DFT results

DD-PBE0 on HSE06 geometries gives germanium at the indium position complexed with magnesium at the indium position (Ge<sub>In</sub>–Mg<sub>In</sub>) in bixbyite diindium trioxide (charge +1, spin 1/2, on the In site with 6 O at a mean 2.18 Å and the In site with 6 O at a mean 2.19 Å, about C1 symmetry, nucleus: In with 6 O at 2.11 to 2.29 Å, 2.29 Å from the atom with the most spin) (remark: a lower, rearranged state exists; the isotropic part lacks core polarization) an A<sub>iso</sub>(¹¹⁵In) of -62.3 MHz and an anisotropic ¹¹⁵In hyperfine interaction constant b (A∥ = a + 2b) of -2.30 MHz. PBEsol on HSE06 geometries predicts that C on P's site next to a vacancy of P in zinc-blende InP (F-43m) (charge +1, spin 1/2, about Cs symmetry, nucleus: In with 3 P at 2.53 to 2.54 Å, with the most spin) (remark: this charge is never the stable one; the isotropic part lacks core polarization) has an A<sub>iso</sub>(¹¹⁵In) of 483 MHz and an anisotropic ¹¹⁵In hyperfine interaction constant b (A∥ = a + 2b) of 67.3 MHz.